Simulation summary

HSE06 predicts that In3Ga3As2PSb3 (space group No. 6) (remark: doubtful: it includes the strain energy of another functional's geometry) has a ΔE_mix vs. Pm InGaAsSb and Pm InGaPSb of 8.282 meV per atom.